Simulation summary

[r2SCAN+rVV10] ordered MgTe0.5Se0.5 in I-42d: Mg root mean square displacement (1D RMSD) at 0 K = 0.062 Å, Te root mean square displacement (1D RMSD) at 0 K = 0.044 Å, Se root mean square displacement (1D RMSD) at 0 K = 0.047 Å